Relaxed structures from a DFT study of CoCp(CO)2 adsorbed on hydroxylated anatase TiO2(001), with 4.7 terminal OH per nm²

They can include metastable forms and reference structures, such as a clean host or a free molecule. Learned potentials proposed many of the starting structures, and made any amorphous part.

A slab (C7CoH17O80Ti36), relaxed in r2SCAN+rVV10 with the first 63 atoms held:
141
Lattice="11.3252 0 0 0 11.3252 0 0 0 33" pbc="T T F"
H 8.209 0.358 5
H 1.219 0.565 5.51
H 5.074 3.08 5.616
O 7.602 0.597 5.709
H 11.316 2.146 5.725
O 0.296 0.587 5.818
O 3.492 0.589 5.821
H 3.692 1.567 5.768
H 7.426 2.144 5.76
O 11.254 3.138 5.788
O 4.137 3.077 5.883
O 7.269 3.125 5.881
O 0.017 5.879 6.621
O 3.733 5.895 6.627
O 7.56 5.909 6.598
O 11.28 9.149 6.622
O 3.805 9.166 6.598
O 7.571 9.197 6.658
Ti 11.31 4.165 7.205
Ti 3.755 10.856 7.22
Ti 7.536 10.867 7.233
Ti 3.772 4.221 7.28
Ti 7.527 4.213 7.252
Ti 11.322 10.812 7.269
Ti -0.001 7.499 7.414
Ti 3.772 7.538 7.405
Ti 7.549 7.511 7.417
O 9.453 11.131 7.65
O 5.666 11.151 7.643
O 1.909 3.917 7.657
O 9.411 4.004 7.693
O 5.644 4.198 7.778
O 5.663 7.532 7.775
O 9.434 7.519 7.785
O 1.884 7.566 7.78
O 1.871 10.9 7.752
O 3.765 3.738 9.233
O 7.541 3.722 9.218
O 11.323 3.737 9.187
O 7.551 11.246 9.197
O 11.315 11.25 9.237
O 3.781 11.277 9.204
O 3.774 7.502 9.328
O 7.546 7.479 9.333
O 11.324 7.494 9.337
Ti 1.874 3.714 9.639
Ti 9.431 3.734 9.633
Ti 5.655 11.305 9.639
Ti 9.438 11.298 9.65
Ti 5.659 3.75 9.663
Ti 1.887 7.501 9.727
Ti 5.658 7.518 9.728
Ti 9.437 7.51 9.728
Ti 1.89 11.271 9.658
O 1.877 1.839 10.058
O 5.665 1.846 10.059
O 9.434 1.844 10.06
O 1.883 5.615 10.093
O 5.657 5.631 10.125
O 9.435 5.617 10.103
O 1.894 9.389 10.119
O 5.66 9.404 10.093
O 9.427 9.398 10.096
O 5.649 11.287 11.607
O 9.434 11.294 11.639
O 1.868 3.723 11.67
O 5.654 3.722 11.69
O 9.44 3.725 11.677
O 1.883 7.511 11.673
O 5.665 7.517 11.701
O 9.426 7.508 11.687
O 1.886 11.293 11.658
Ti 1.89 9.413 12.043
Ti 5.66 9.409 12.035
Ti 9.428 9.414 12.03
Ti 5.646 1.829 12.08
Ti 1.881 1.861 12.103
Ti 9.432 1.866 12.094
Ti 1.881 5.611 12.094
Ti 5.664 5.586 12.121
Ti 9.431 5.601 12.125
O 3.774 9.412 12.441
O 7.547 9.413 12.435
O 11.321 9.389 12.429
O 3.754 1.841 12.529
O 7.549 1.829 12.498
O 11.316 1.801 12.542
O 3.775 5.627 12.524
O 11.321 5.603 12.537
O 7.539 5.606 12.567
O 5.66 1.456 13.971
O 1.895 6 13.998
O 1.882 9.409 13.995
O 9.434 9.402 13.982
O 5.663 9.479 13.983
O 1.874 1.736 14.096
O 9.416 1.721 14.084
O 5.627 5.746 14.115
O 9.449 5.859 14.071
Ti 11.322 9.397 14.34
Ti 3.783 9.433 14.362
Ti 7.552 9.405 14.359
Ti 0.004 1.435 14.515
Ti 3.783 1.43 14.514
Ti 7.541 1.421 14.462
Ti 0.013 6.076 14.503
Ti 3.772 6.09 14.483
Ti 7.547 6.034 14.55
O 7.495 7.744 15.09
O 3.812 7.768 15.109
O 11.315 7.778 15.145
O 3.711 11.072 15.143
O 7.588 11.084 15.09
O 11.302 11.086 15.09
O 4.078 2.499 15.905
O 7.172 2.537 15.882
O 0.209 5.019 15.91
O 3.429 4.979 15.922
O 11.258 2.472 16.042
H 3.862 3.474 15.978
H 0.064 4.035 16.03
O 7.615 5.081 16.036
H 6.229 2.532 16.132
H 7.54 4.09 16.081
H 2.493 4.975 16.189
H 10.664 2.14 16.73
H 9.639 7.148 16.831
O 5.734 9.8 17.27
O 9.381 0.68 17.533
C 6.821 9.652 17.62
C 9.41 7.557 17.798
C 8.993 10.943 17.767
H 7.372 6.77 18.198
Co 8.429 9.373 18.154
H 11.189 8.814 18.259
C 8.21 7.363 18.531
C 10.222 8.437 18.554
C 8.311 8.07 19.782
C 9.549 8.736 19.795
H 7.553 8.109 20.548
H 9.921 9.384 20.572

A slab (C7CoH17O80Ti36), relaxed in r2SCAN+rVV10 with the first 63 atoms held:
141
Lattice="11.3252 0 0 0 11.3252 0 0 0 33" pbc="T T F"
H 8.209 0.358 5
H 1.219 0.565 5.51
H 5.074 3.08 5.616
O 7.602 0.597 5.709
H 11.316 2.146 5.725
O 0.296 0.587 5.818
O 3.492 0.589 5.821
H 3.692 1.567 5.768
H 7.426 2.144 5.76
O 11.254 3.138 5.788
O 4.137 3.077 5.883
O 7.269 3.125 5.881
O 0.017 5.879 6.621
O 3.733 5.895 6.627
O 7.56 5.909 6.598
O 11.28 9.149 6.622
O 3.805 9.166 6.598
O 7.571 9.197 6.658
Ti 11.31 4.165 7.205
Ti 3.755 10.856 7.22
Ti 7.536 10.867 7.233
Ti 3.772 4.221 7.28
Ti 7.527 4.213 7.252
Ti 11.322 10.812 7.269
Ti -0.001 7.499 7.414
Ti 3.772 7.538 7.405
Ti 7.549 7.511 7.417
O 9.453 11.131 7.65
O 5.666 11.151 7.643
O 1.909 3.917 7.657
O 9.411 4.004 7.693
O 5.644 4.198 7.778
O 5.663 7.532 7.775
O 9.434 7.519 7.785
O 1.884 7.566 7.78
O 1.871 10.9 7.752
O 3.765 3.738 9.233
O 7.541 3.722 9.218
O 11.323 3.737 9.187
O 7.551 11.246 9.197
O 11.315 11.25 9.237
O 3.781 11.277 9.204
O 3.774 7.502 9.328
O 7.546 7.479 9.333
O 11.324 7.494 9.337
Ti 1.874 3.714 9.639
Ti 9.431 3.734 9.633
Ti 5.655 11.305 9.639
Ti 9.438 11.298 9.65
Ti 5.659 3.75 9.663
Ti 1.887 7.501 9.727
Ti 5.658 7.518 9.728
Ti 9.437 7.51 9.728
Ti 1.89 11.271 9.658
O 1.877 1.839 10.058
O 5.665 1.846 10.059
O 9.434 1.844 10.06
O 1.883 5.615 10.093
O 5.657 5.631 10.125
O 9.435 5.617 10.103
O 1.894 9.389 10.119
O 5.66 9.404 10.093
O 9.427 9.398 10.096
O 5.643 11.285 11.605
O 9.443 11.294 11.637
O 1.88 3.723 11.668
O 5.668 3.722 11.692
O 9.424 3.724 11.677
O 1.878 7.511 11.674
O 5.659 7.519 11.7
O 9.428 7.509 11.689
O 1.882 11.294 11.658
Ti 1.878 9.413 12.044
Ti 5.648 9.409 12.035
Ti 9.428 9.414 12.031
Ti 5.658 1.827 12.08
Ti 1.892 1.862 12.103
Ti 9.432 1.863 12.095
Ti 1.88 5.609 12.094
Ti 5.664 5.587 12.12
Ti 9.431 5.598 12.123
O 3.763 9.413 12.444
O 7.541 9.421 12.427
O 11.315 9.391 12.44
O 3.769 1.843 12.527
O 7.554 1.809 12.505
O 11.32 1.824 12.538
O 3.778 5.625 12.524
O 11.32 5.591 12.531
O 7.538 5.623 12.569
O 5.675 1.436 13.974
O 1.894 5.988 13.995
O 1.872 9.414 13.996
O 9.429 9.416 13.982
O 5.653 9.463 13.985
O 1.891 1.735 14.087
O 9.414 1.705 14.085
O 5.631 5.762 14.117
O 9.448 5.845 14.069
Ti 7.536 9.406 14.345
Ti 3.755 9.43 14.366
Ti 11.306 9.403 14.357
Ti 3.796 1.428 14.511
Ti 7.548 1.386 14.478
Ti 0.012 1.457 14.502
Ti 7.548 6.045 14.549
Ti 0.009 6.067 14.503
Ti 3.772 6.087 14.482
O 3.809 7.763 15.108
O 7.524 7.763 15.119
O 11.31 7.76 15.115
O 7.589 11.048 15.145
O 3.739 11.071 15.145
O 11.314 11.114 15.066
O 4.098 2.5 15.898
O 7.191 2.52 15.88
O 0.233 5.047 15.945
O 3.422 4.973 15.918
O 11.286 2.508 16.019
H 3.872 3.473 15.974
H 0.093 4.059 16.041
O 7.623 5.069 16.01
H 6.247 2.526 16.129
H 7.559 4.078 16.063
H 2.481 4.961 16.166
H 10.757 2.156 16.751
H 8.9 7.38 16.993
O 1.938 9.58 17.213
C 0.867 9.487 17.626
O 9.826 0.685 17.708
H 11.28 6.588 17.938
C 9.34 7.666 17.933
C 10.139 10.915 17.913
Co 10.602 9.307 18.248
C 10.592 7.251 18.442
H 7.853 9.104 18.767
C 8.789 8.577 18.875
C 10.788 7.857 19.736
C 9.674 8.669 20.007
H 0.331 7.731 20.364
H 9.521 9.283 20.88
